DFT results

Crystal, Space group, Case, Theory, Remark, "Initial-state Y 3d BE shift vs. pristine bulk (one atom, 4.4 Å from defect center) [eV]"
cubic Y2O3, Ia-3, "point defect Zr_Y, Y site (6 × O, 2.25–2.33 Å), q = -1", r²SCAN, "such values missed their lab check, which had only other elements", -0.32